[ωB97X-D3(BJ)] gaseous SiMe2(iBu)⁻, singlet, anion of: isobutyldimethylsilicon: Si Hirshfeld charge = -0.14 e, Hirshfeld charge on each CH3 ligand = -0.26 e, Hirshfeld charge on the isobutyl ligand = -0.33 e